Simulation summary

- Al5In2P2As5 in R3m, substitutional sulfur on the arsenic site (site 1 of 5), 1 of 20 replaced: PET-MAD-S 1.6+D3(BJ) (machine-learned potential) substitutional energy -0.66 eV
- Ga2Al6N7P in P3m1, Mg substituting for Al (site 6 of 6), 1 in 18: HSE (remark: doubtful: it includes the strain energy of another functional's geometry) substitutional energy 0.16 eV
- Mo3ReS4Se4 in P3m1, I substituting for Se (site 3 of 4), 1 in 12: rVV10 substitutional energy 1.31 eV
- Ge2Sb2SeTe4 in Cm, substitutional cadmium on the antimony site (next to 2 Se and 4 Te), 1 of 8 replaced: r²SCAN substitutional energy -0.64 eV